crystal; symmetry; case; theory; remark; result
HfNbN2; P-6m2; 15 GPa; PBEsol; -; "lattice parameter a 2.976 angstrom; unit-cell parameter c 5.416 angstrom; crystal density 11.97 g/cm^3; mean nearest-neighbor separation 2.177 angstrom; shortest Hf–neighbor distance in the first coordination shell 2.209 angstrom; longest Hf bond length in the first coordination shell 2.209 angstrom"
ordered Hf0.75Ti0.25N; P21/m; +2.4% biaxial strain parallel to (100); r2SCAN; -; cell volume per atom 11.4 Å^3/atom
PtSTe; P-6m2; in the WSTe lattice; PBE+D3(BJ); -; "mean nearest-neighbor separation 2.599 angstrom; mean Pt-site bond distance (CN = 6) 2.599 angstrom"
ordered CdS0.5Se0.5; R-3m; -; revTPSS; -; theoretical Eg 0.00 eV
Cd3Hg3S5Se; P3m1; -; HSE06; -; theoretical smallest direct gap 0.928 eV
ScAlAs2; P3m1; -; PET-OMat-S (machine-learned potential); -; E_form -0.62 eV per atom
Co2Ni5Al7; P2/m; -; MACE-MPA-0 (machine-learned potential); -; cell volume per atom 11.9 Å^3/atom
Zr2Nb3CN4; Immm; -1% biaxial strain in the (001) plane; PBE; -; "longest Zr bond length in the first coordination shell 2.269 angstrom; relative change in the (001) interplanar spacing 0.976 %"
Ta3Te2Se; P-6m2; -; PBE; -; N(E) within ~0.2 eV of EF 0.777 states/eV per atom
Sc2La; Fd-3m; -; AM05; -; theoretical Eg 0.00 eV
GaAl3P2As2; P3m1; -; PET-OMAD-S (machine-learned potential); -; cell volume per atom 21.6 Å^3/atom
B2 ScAl; Pm-3m; -; PBE; -; cell volume per atom 19.3 Å^3/atom
CrI2; P21; +4.5% biaxial strain parallel to (010); r²SCAN+D3(BJ); doubtful; conduction-band effective mass 1.33 m₀
distorted 1T-NbTe2; -; 1.5 GPa; PBE+D3(BJ); -; density of states at the Fermi level 0.403 states/eV per atom
CuC2N2Te2; -; sheet; LDA; -; E_form 0.55 eV per atom
Zn3S2Se; P3m1; -; PBEsol; -; conduction-band effective mass 0.14 m₀